{"compound": "melt-quenched amorphous InGaZnO₄ (quench rate 3 K/ps)", "system": "Zn atom (neighbours O at 1.98, 2.00, 2.01 and 2.09 Å; H at 1.81 Å; nearest metal Zn at 2.78 Å; 1.81 Å from the defect) at interstitial H (charge 0; as H on metal; nearest metals Zn at 1.8 Å, Zn at 1.9 Å, In at 2.5 Å, Ga at 2.8 Å and Zn at 3.4 Å)", "method": "LAK on r2SCAN geometries", "remark": "a learned potential made the glass; the structure isn't a minimum in HSE06; this form is never the stable one in HSE06", "net s spin on the atom (in its PAW sphere) [electrons]": -0.009, "net p spin on the atom (in its PAW sphere) [electrons]": -0.003, "net d spin on the atom (in its PAW sphere) [electrons]": 0.078}
{"compound": "step with initial state cyclo[C(CHC)CCHCHCCH(O)]* and final state CCHCHCC(CHC)CHO* on Ru (101̄5)", "method": "optB88-vdW//rev-vdW-DF2", "remark": "the same calculation in rev-vdW-DF2 missed its lab check", "activation barrier from the adsorbed reactant [eV]": 1.09}
{"compound": "gaseous (CF3)2C=CH2⁻", "system": "doublet, anion of: hexafluoroisobutene", "method": "ωB97X-D3(BJ)", "Hirshfeld charge on the CH2 group [e]": -0.26, "least positive Hirshfeld charge on one C atom that bears no H [e]": -0.28, "most positive Hirshfeld charge on one C atom that bears no H [e]": 0.16, "least positive Hirshfeld charge on one F atom [e]": -0.16, "most positive Hirshfeld charge on one F atom [e]": -0.11, "Hirshfeld spin population on the CH2 group": 0.61}
{"compound": "aqueous cleavage of the B-O bond of B(OH)2-OSi(OH)3 (a cluster model of borosilicate glass) by water (helped by H2PO4⁻)", "system": "3 further explicit waters, etchant at 1 mol/L, an alternative to the lowest path found, associative path", "method": "PBE0-D3(BJ)/SMD//B3LYP-D4", "remark": "this method missed its lab check", "Gibbs energy barrier at 25 °C (largest rise from the reactants or any minimum reached first) [kJ/mol]": 29.2}
{"compound": "bare Ir(111)", "system": "O atom (bonded to C, and to Ir of the surface) of intact adsorbed HCOOH, coverage 0.98 per nm²", "method": "r2SCAN ΔSCF on r2SCAN+rVV10 geometries", "core-level O 1s binding energy (from the Fermi level, calibrated to one measured line) [eV]": 532.25}
{"compound": "amorphous phase of SiO₂", "system": "one CO2 molecule, at one cell's lowest site, centred 3.04 Å from the nearest atom of the undisturbed glass, closest contact O to O 3.04 Å, at rest", "method": "r2SCAN+rVV10", "remark": "a learned potential made the glass", "harmonic wavenumber of the guest with the glass held still (7th highest mode) [cm-1]": 60, "harmonic wavenumber of the guest with the glass held still (8th highest mode) [cm-1]": 60, "harmonic wavenumber of the guest with the glass held still (9th highest mode) [cm-1]": 40}
{"compound": "Si-terminated bare CoSi₂(111) surface (outermost trilayer Si-Co-Si)", "system": "C atom (in CO; bonded to O, and to Co of the surface) of reacted Mo(CO)6 (split into C5MoO5 (on Co and Si) and CO (on Co)), coverage 0.91 per nm²", "method": "r2SCAN+rVV10", "remark": "other products may be lower", "bond length C-O [Å]": 1.15, "bond length C-Co (to the surface) [Å]": 1.73, "height above the adsorbate-free surface's top heavy atom [Å]": 1.4}
{"compound": "(Be, O)-codoped Al₀.₆₇Sc₀.₃₃N in the layered hexagonal structure (buckling fixed at zero, 2.08% cation and 2.08% anion substitution, respectively)", "system": "stress-free, one quasi-random Al31Sc16BeN47O cell", "method": "DFT (r2SCAN)", "remark": "not checked against measurements", "energy relative to the wurtzite phase [meV per formula unit]": 92.6}
{"compound": "aqueous conversion of [WO2(C2H3O2)(OH)2(H2O)]⁻ (distorted octahedral, singlet, ligand bound by 1 carboxyl O) to [WO2(C2H3O2)(OH)2]⁻ (trigonal bipyramidal, singlet, ligand bound by 1 carboxyl O)", "system": "balanced by liquid water; ligand, in any protonation state: acetate", "method": "r2SCAN-D4/SMD//B3LYP-D4 with no outer waters", "remark": "not checked against measurements", "standard Gibbs energy change at 25 °C [kJ/mol]": 0.7}
{"compound": "silicon (100) surface (2×1) whose dimers each carry one hydrogen atom and one OH group, with all the groups on the same side of the row", "system": "Si atom (in Cl2HSi; bonded to H and 2 Cl, and to O of the surface) of reacted SiHCl3 (split into Cl2H2OSi (with OH from the slab, with no bond to the surface) and Cl (on Si)), coverage 0.85 per nm²", "method": "r2SCAN on r2SCAN+rVV10 geometries", "remark": "other products may be lower", "Bader charge of Si (ground state) [e]": 2.92, "Bader charge of Si (with the core hole, counting its charge) [e]": 2.50, "adsorbate's gain of Bader electrons with the core hole (which overstates the charge transfer)": 0.27}
{"compound": "gas-phase reaction [Hf(iPr)4]2 → 2 Hf(iPr)4", "method": "PBE0-D3(BJ)", "remark": "not checked against measurements; the dimer is a loose pair", "dissociation enthalpy at 298 K [kJ/mol]": 31.6, "reaction entropy at 298 K and 1 bar [J/(mol K)]": 210}
{"compound": "hydrogenated amorphous SiC with 42 atomic percent hydrogen (simulated as Si₄₀C₄₄H₆₀)", "system": "reaction Si-Si + H2O → Si-OH + H-Si of one molecule with one Si-Si bond, at one 2.4 Å bond picked for a low transition state, with the attacked Si bonded to 3 C and 1 Si, and the leaving Si to 3 C and 1 Si at angles of 96°, 101° and 118° to the bond, at the transition state", "method": "r2SCAN+rVV10", "remark": "the glass is a bond-switching model; other bonds change too", "imaginary wavenumber with the rest of the glass held still [cm-1]": 1179, "distance from the attacked Si to the leaving Si [Å]": 2.73, "distance from the attacked Si to the molecule's O [Å]": 2.04, "distance from the molecule's O to the transferred H [Å]": 1.30, "distance from the leaving Si to the transferred H [Å]": 1.77}
{"compound": "SiGe etching by aqueous HF₂⁻ plus NH₄⁺ (cluster Ge(SiH₃)(OH)₂-SiH₃, Ge-Si bond broken)", "system": "3 further explicit waters, etchant at 1 mol/L, its parts already together, associative path", "method": "PBE0-D3(BJ)/SMD//B3LYP-D4", "remark": "this method missed its lab check; ωB97M-V's barriers for Ge and SiGe are far above those from measured etch rates", "Gibbs energy barrier at 25 °C (largest rise from the reactants or any minimum reached first) [kJ/mol]": 130.0, "log10 of the Eyring rate per bond in s⁻¹ (25 °C, 1 mol/L of preassociated etchant)": -10.0}
{"compound": "Y,Gd-codoped polar orthorhombic (Pca2_1) HfO₂ with Y on 3.12% and Gd on 3.12% of the cation sites and compensating vacancies on 1.56% of the O sites", "system": "stress-free, one quasi-random Hf30YGdO63 cell, uniform polarization reversal with the polar and spacer layers swapping roles", "method": "DFT (r2SCAN)", "remark": "the same calculation in r2SCAN+rVV10 missed its lab check; another path to the same state is lower; real films switch at far lower fields", "intrinsic coercive field from the path's steepest slope (forward) [MV/cm]": 13.5, "intrinsic coercive field from the path's steepest slope (backward) [MV/cm]": 11.5}
{"compound": "isolated neutral Cr–La atom pair", "system": "lowest electronic state found, the interaction energy over the bare nuclei's repulsion", "method": "scalar-relativistic r2SCAN", "remark": "not checked against measurements", "screening function (0.3 Å apart)": 0.128, "screening function (0.35 Å apart)": 0.101, "screening function (0.4 Å apart)": 0.0807, "screening function (0.45 Å apart)": 0.0649, "screening function (0.5 Å apart)": 0.0516, "screening function (0.6 Å apart)": 0.0332}
{"compound": "gaseous Ru(NMe2)", "system": "name: (dimethylamido)ruthenium", "method": "ωB97X-D3(BJ)", "zero-point energy [eV]": 2.205}